First-principles data

HSE06 ΔSCF on r2SCAN+rVV10 geometries gives a C atom (bonded to O and Co; C-O 1.17 Å, C-Co 1.72 Å) of intact adsorbed dicobalt hexacarbonyl tert-butylacetylene on fluorinated m-HfO₂(-111) slab with 18.3 F atoms per nm² of surface (surface concentration Γ = 0.76 nm⁻²) (remark: not checked against measurements; the surface is metastable, as it has a lower form; a bond of the surface opens; less sure, as electrons probably drifted into a level that the hole pulls down) a core-level C 1s binding-energy shift (relative to C bonded to O and Co in gaseous CCTBA) of 0.05 eV.
PBEsol ΔSCF on r2SCAN+rVV10 geometries gives a C atom (in C4H13N2O3Si; bonded to 2 H, N and O) of the adsorbed product of the step O-SiH(NMe2)2* + O3 → O-SiH(NMe2)(NMeCH2-OOOH)* (earlier: SiH(NMe2)3 binds at O-H and loses NMe2 as HNMe2) on α-cristobalite SiO₂(101) surface with 4.9 single silanol groups per nm² (surface concentration Γ = 0.61 nm⁻²) (remark: not checked against measurements; the product may have lower forms) a C 1s core-level shift (CLS) referenced to C with 3 H and one N as bonded neighbors in the free tris(dimethylamino)silane (3DMAS) molecule of 1.74 eV.